hexagonal W2TaN3 in P-6m2, no. 187 by SevenNet-l3i5 (machine-learned potential) -> lowest optical phonon at the zone centre (negative if imaginary) 68.86 cm⁻¹
1T-hafnium(IV) selenide in P-3m1, no. 164, +3% isotropic strain within the (0001) plane by PET-OMat-S+D3(BJ) (machine-learned potential) -> lowest optical phonon at the zone centre (negative if imaginary) 85.60 cm⁻¹
AsGa3N4 in P3m1 by PET-OMat-S (machine-learned potential) -> lowest optical phonon at the zone centre (negative if imaginary) 48.86 cm⁻¹
hexagonal Zn5C2Te in P-62m, no. 189, -3% isotropic strain within the (0001) plane by MACE-MPA-0+D3(BJ) (machine-learned potential) -> lowest optical phonon at the zone centre (negative if imaginary) 38.99 cm⁻¹
trigonal zinc tin nitride in P3m1, no. 156 by PBE -> lowest optical phonon at the zone centre (negative if imaginary) 91.83 cm⁻¹
wurtzite CdTe in P63mc, +1.5% uniaxial strain along [1-100] by r²SCAN -> lowest optical phonon at the zone centre (negative if imaginary) 28.52 cm⁻¹
Lu2GaP3 in P-6m2 by PET-OMat-S (machine-learned potential) -> lowest optical phonon at the zone centre (negative if imaginary) 15.14 cm⁻¹
CuPt-ordered GaAlAs2 in R3m, no. 160, +0.75% strain applied along the [0001] axis by r²SCAN -> lowest optical phonon at the zone centre (negative if imaginary) 70.50 cm⁻¹